With LC-ωPBE-D3(BJ)/SMD//B3LYP-D4, we obtain for the reaction of the Cl⁻ anion with Al(OH)$_{2}$(H$_{2}$O)–OAl(OH)$_{2}$(H$_{2}$O) (model compound for Al$_{2}$O$_{3}$) that cleaves the Al–O linkage in water (3 further explicit waters, etchant at 1 mol/L, a path on which the metal first binds the new group) (remark: this method missed its lab check; the change with temperature is unreliable; the metal has fewer neighbors than in many solids, so may react far more easily than its film; the metal may hold too few waters; ωB97M-V's barriers on metals are below measured ones; forms with a further bridge, which can be much lower, were left out) a log10(k$_{Eyring}$/s⁻¹) per bond at 80 °C with 1 mol/L etchant of 5.8. Calculations on the cleavage by aqueous HF of the Hf–N bond in a Hf(OH)$_{3}$-NH$_{2}$ cluster modeling the oxidized surface of hafnium nitride (3 further explicit waters, etchant at 1 mol/L, a path on which the metal first binds the new group) with r²SCAN-D4/SMD//B3LYP-D4 (remark: this method missed its lab check; the change with temperature is unreliable; the metal has fewer neighbors than in many solids, so may react far more easily than its film; the metal may hold too few waters; ωB97M-V's barriers on metals are below measured ones) yield a log10(k$_{Eyring}$/s⁻¹) per bond at 80 °C with 1 mol/L etchant of 4.7. With PBE0-D3(BJ)/SMD//B3LYP-D4, we obtain for aqueous hydrolysis of Si(CH$_{3}$)$_{3}$-OCH$_{2}$CH$_{3}$ at the Si–O linkage (3 further explicit waters, in pure water, direct path with no adduct) (remark: this method missed its lab check; the change with temperature is unreliable) a common logarithm of the transition-state theory (TST) rate per bond per second in pure water at 80 °C of -9.8 and a common logarithm of the transition-state theory (TST) rate per bond per second in pure water at 160 °C of -7.2. Calculations on the oxidation of the Si-Si bond in the silicon cluster model SiH(SiH$_{3}$)$_{2}$-SiH$_{3}$ by H$_{2}$O$_{2}$ in aqueous solution (3 further explicit waters, etchant at 1 mol/L, multistep oxidation) with DLPNO-CCSD(T)/CBS//B3LYP-D4 plus ωB97M-V/SMD solvation (remark: this method missed its lab check; the change with temperature is unreliable) yield a log10(k$_{Eyring}$/s⁻¹) per bond at 80 °C with 1 mol/L etchant of -9.1. With r²SCAN-D4/SMD//B3LYP-D4, we obtain for Si–O bond cleavage in Si(OH)$_{2}$F-OSiH$_{3}$ (SiO$_{2}$ cluster model) by HF$_{2}$⁻ and NH$_{4}$⁺ in aqueous solution (3 further explicit waters, etchant at 1 mol/L, its parts already together, associative path) (remark: this method missed its lab check; the change with temperature is unreliable) a log10 k (Eyring, per bond, k in s⁻¹, 80 °C, 1 M preassociated etchant) of 6.1. Calculations on the aqueous cleavage of the Si-N bond of Si(NH2)F2-NH2 (a cluster model of silicon nitride) by water (3 further explicit waters, in pure water, associative path) with DLPNO-CCSD(T)/CBS//B3LYP-D4 plus ωB97M-V/SMD solvation (remark: this method missed its lab check; the change with temperature is unreliable; ωB97M-V's Si-N barriers are far below those from measured etch rates) yield a common logarithm of the transition-state theory (TST) rate per bond per second in pure water at 80 °C of 4.0 and a common logarithm of the transition-state theory (TST) rate per bond per second in pure water at 160 °C of 4.0. With LC-ωPBE-D3(BJ)/SMD//B3LYP-D4, we obtain for the aqueous-phase peracetic acid oxidation of the Si-Ge bond in a Si(OH)$_{3}$-GeH$_{3}$ cluster representing SiGe (3 further explicit waters, etchant at 1 mol/L, multistep oxidation) (remark: this method missed its lab check; the change with temperature is unreliable; ωB97M-V's barriers for Ge and SiGe are far above those from measured etch rates) a log10(k$_{Eyring}$/s⁻¹) per bond at 80 °C with 1 mol/L etchant of -2.3. With PBE0-D3(BJ)/SMD//B3LYP-D4, we obtain for the aqueous cleavage of the Si-H bond of SiH(SiH3)2-H (a cluster model of silicon) by HO2⁻ (keeping its O-O bond) (3 further explicit waters, etchant at 1 mol/L, associative path) (remark: this method missed its lab check; the change with temperature is unreliable) a log10(k$_{Eyring}$/s⁻¹) per bond at 80 °C with 1 mol/L etchant of 1.7. Calculations on Si–O bond cleavage in the low-k organosilicate cluster model Si(CH$_{3}$)(OH)$_{2}$–OSiH$_{3}$ by HF with H$_{3}$PO$_{4}$ in aqueous solution (3 further explicit waters, etchant at 1 mol/L, its parts already together, associative path) with ωB97M-V/C-PCM//B3LYP-D4 (remark: this method missed its lab check; the change with temperature is unreliable) yield a log10 k (Eyring, per bond, k in s⁻¹, 80 °C, 1 M preassociated etchant) of -1.4 and a log10 k (Eyring, per bond, k in s⁻¹, 160 °C, 1 M preassociated etchant) of -0.9. With r²SCAN-D4/SMD//B3LYP-D4, we obtain for the aqueous cleavage of the Si-O bond of Si(OSiH3)2F-OSiH3 (a cluster model of SiO2) by F⁻ with NH4⁺ (3 further explicit waters, etchant at 1 mol/L, its parts already together, associative path) (remark: this method missed its lab check; the change with temperature is unreliable) a log10 k (Eyring, per bond, k in s⁻¹, 80 °C, 1 M preassociated etchant) of 2.5. Calculations on the attack of aqueous HF$_{2}$⁻, accompanied by NH$_{4}$⁺, that breaks the Ge–Ge bond of the Ge cluster model GeH$_{2}$(GeH$_{3}$)-GeH$_{3}$ (3 further explicit waters, etchant at 1 mol/L, its parts already together, direct path with no adduct) with r²SCAN-D4/SMD//B3LYP-D4 (remark: this method missed its lab check; the change with temperature is unreliable; ωB97M-V's barriers for Ge and SiGe are far above those from measured etch rates) yield a log10 k (Eyring, per bond, k in s⁻¹, 80 °C, 1 M preassociated etchant) of -10.8. With ωB97M-V/C-PCM//B3LYP-D4, we obtain for the aqueous cleavage of the Si-H bond of Si(OSiH3)(SiH3)(OH)-H (a cluster model of silicon with oxygen) by HF2⁻ (3 further explicit waters, etchant at 1 mol/L, associative path) (remark: this method missed its lab check; the change with temperature is unreliable) a log10(k$_{Eyring}$/s⁻¹) per bond at 80 °C with 1 mol/L etchant of 4.7.